Simulation summary

crystal & case & functional & remark & ⁷¹Ga quadrupolar coupling constant C_Q [MHz] \\
\hline
amorphous InGaZnO4 of low density (4.75 g/cm³) & Ga atom (bonded to 4 O; 3.63 Å from the defect) at an O vacancy holding one H (charge +1; as H on metal; the missing O was bonded to 1 In, 1 Ga and 2 Zn; nearest metals Zn at 1.7 Å, Zn at 1.9 Å, Ga at 2.2 Å, In at 2.5 Å and Zn at 3.1 Å) & LAK on r2SCAN geometries & such values missed their lab check; a learned potential made the glass & 15.2 \\